Calculated properties

tetragonal MgF2 (100) on a trigonal SiO2 (10-11) substrate, fit 3 by r2SCAN+rVV10 with HSE06 band edges => valence band offset of MgF2 with respect to SiO2 -1.29 eV, conduction band offset of MgF2 with respect to SiO2 0.477 eV
Fm-3m CaF2(111) on Pmc21 ScAlN2(010) [wurtzite (10-10)] by r2SCAN+rVV10 with HSE06 band edges => valence band offset of CaF2 with respect to ScAlN2 -4.90 eV, conduction band offset of CaF2 with respect to ScAlN2 0.383 eV